| Compound | Symmetry | System | Theory | Remark | ΔE_sub [eV] |
|---|---|---|---|---|---|
| PbHg3Te4 | P-43m, no. 215 | In substituting for Pb, 1/4 substitution | hybrid DFT (HSE06) | doubtful: it includes the strain energy of another functional's geometry | -0.44 |
| Ga2Te5 | I4/m, no. 87 | Ni substituting for Ga, 1/8 substitution | PET-OMat-S (machine-learned potential) | - | 1.60 |
| ordered Hg0.4Zn0.6S0.6Se0.4 | R3m, no. 160 | Br substituting for Se (site 1 of 2), 1/8 substitution | hybrid DFT (HSE06) | doubtful: it includes the strain energy of another functional's geometry | 0.74 |
| Y5Ir3 | P63/mcm, no. 193 | Ni substituting for Ir, 1/12 substitution | DFT (r2SCAN) | - | 1.50 |
| SiC | P3m1, no. 156 | Re substituting for Si (site 1 of 5), 1/20 substitution | MACE-MPA-0 (machine-learned potential) | - | 3.56 |
| Ga3Al3N2P4 | Pm | Pb substituting for Ga (next to 3 N), 1 in 6 | revTPSS | doubtful: it includes the strain energy of another functional's geometry | 1.96 |
| MgVO3 | Cmcm, no. 63 | Se substituting for Mg, 1/8 substitution | hybrid DFT (HSE06) | doubtful: it includes the strain energy of another functional's geometry | 7.61 |
| AcScO3 | Imma | Zr substituting for Ac, 1 in 8 | DFT (PBEsol) | - | 3.26 |
| LaCuNiGe2 | Cmme, no. 67 | Al substituting for Ge (5-fold site), 1/12 substitution | DFT (r2SCAN) | - | 0.72 |
| MgBi2O6 | P42/mnm | Li substituting for Bi, 1 in 8 | DFT (PBEsol) | doubtful: the cell isn't fully relaxed | 6.17 |
| In3As2Sb | P63mc, no. 186 | Sn substituting for As (site 1 of 2), 1/12 substitution | mBEEF | - | 1.19 |
| Mg3Zn4S2Se5 | R3m, no. 160 | Sb substituting for S (next to 4 Zn), 1/6 substitution | hybrid DFT (HSE06) | - | 2.77 |